Calculated properties

According to r2SCAN+rVV10, RuBrCl<sub>5</sub> [C2/c] has an energy above hull of 17 meV/atom, a cohesive energy of 2.69 eV/atom and a density of 3.35 g/cm³.
At the hybrid DFT (HSE06) level, N at the O position in indium tellurate [P321] (site 6g at 0.09 0.21 0.22) shows a transition level above valence band (+3/+2) of 0.58 eV, a transition level below conduction band (+3/+2) of 2.50 eV, a transition level above valence band (0/-1) of 2.53 eV and a transition level below conduction band (0/-1) of 0.56 eV.
According to r2SCAN with HSE06 band edges, a N interstitial in In<sub>2</sub>AlN<sub>3</sub> [Cmc2<sub>1</sub>] (in equilibrium with the phases into which the crystal would decompose) has a formation energy with Fermi level in mid gap of 3.21 eV.
At the r2SCAN+rVV10 with HSE06 band edges level, La at the Ca position in SrCa<sub>3</sub>Te<sub>4</sub> [Cmmm] (site 4f at 0.25 0.25 0.5) shows a unpaired electrons (charge +1) of 0.00 and a unpaired electrons (charge 0) of 1.
At the DFT (r2SCAN) level, the GeV<sub>4</sub>Se<sub>8</sub>(101) surface [I-4m2] (terminated by a half-occupied layer of V, with Ge beneath) shows a work function of 4.33 eV.
According to DFT (r2SCAN), the (001) facet of SrCuO<sub>2</sub>(O<sub>2</sub>) [P-1] (O-terminated, with O and SrO beneath) has a surface energy of 0.39 J/m2.
At the hybrid DFT (HSE06) level, Te at the Sb position paired with Ga on the Sb site in zincblende gallium antimonide (remark: Ga_Sb(0) may not be converged) shows a binding energy (positive if they attract) (Fermi level at the valence band's top) of 0.15 eV and a binding energy (positive if they attract) (between neutral defects) of 0.90 eV.
At the r2SCAN+rVV10 level, the Sr<sub>3</sub>Te<sub>2</sub>Se(10-10) surface [P-3m1] (terminated by Sr (out of SrTe), with Te (out of SrTe) and SrSe beneath) shows an empty surface states below conduction bottom of 0.47 eV and a tensile surface stress averaged over directions of -0.5 N/m.
At the r2SCAN with HSE06 band edges level, N on O's site in Ca3TeO6 [P21/c] (site 4e at 0.17 0.18 0.45, in the growth that favours it most) shows a formation energy with Fermi level at valence band top (charge +1) of 2.48 eV, a formation energy with Fermi level at valence band top (charge 0) of 3.90 eV and a formation energy with Fermi level at valence band top (charge -1) of 6.43 eV.
According to r2SCAN+rVV10 with HSE06 band edges, Nb on W's site in W3Se4S2 [P-6m2] (site 1a at 0 0 0, in the growth that favours it most) (remark: further charges may be stable; The perfect crystal gains by a distortion that a defect or a carrier set off in another calculation, so it is probably unstable at 0 K, and these numbers are for the undistorted form) has a formation energy with Fermi level at valence band top (charge 0) of 0.04 eV and a formation energy with Fermi level at valence band top (charge -1) of 0.15 eV.
According to hybrid DFT (HSE06), La at the Sr position in cubic perovskite strontium metasilicate has a transition level above valence band (+1/0) of 4.70 eV and a transition level below conduction band (+1/0) of 0.01 eV.
At the DFT (r2SCAN) level, the Ni<sub>2</sub>AuSn<sub>4</sub>(10-11) surface [R-3m] (Sn-terminated, with Sn and Ni beneath) shows a tensile surface stress averaged over directions of 0.5 N/m.
At the DFT (r2SCAN) level, the dolomite-type MgSn(BO<sub>3</sub>)<sub>2</sub>(01-12) surface (terminated by a half-occupied layer of B<sub>2</sub>O<sub>2</sub>, with 2 O beneath) shows an outer atoms move out from slab middle (B) of -0.55 Å and an outer atoms move out from slab middle (O) of -0.16 Å.
At the DFT (r2SCAN) level, a neutral Cu monovacancy in Sr<sub>3</sub>Cu<sub>2</sub>O<sub>5</sub> [Immm] (Cu-rich) shows a unrelaxed formation energy of 3.23 eV and a change of net moment of 1 μB.
According to r2SCAN+rVV10 with HSE06 band edges, Fe at the In position in BaIn<sub>2</sub>Se<sub>4</sub> [Fddd] (site 32h at 0.09 0.3 0.25, in the growth that favours it most) (remark: further charges may be stable) has a formation energy with Fermi level at valence band top (charge +2) of 0.71 eV, a formation energy with Fermi level at valence band top (charge +1) of 0.18 eV, a formation energy with Fermi level at valence band top (charge 0) of 0.36 eV, a formation energy with Fermi level at valence band top (charge -1) of 2.16 eV and a formation energy with Fermi level at valence band top (charge -2) of 5.38 eV.
At the hybrid DFT (HSE06) level, a randomly mixed alloy of GaP<sub>0.636</sub>As<sub>0.364</sub> [F-43m] shows a gaps to the conduction edge at other points (L) of 2.19 eV and a gaps to the conduction edge at other points (near k = (0.35, 0.35, 0.35)) of 2.39 eV.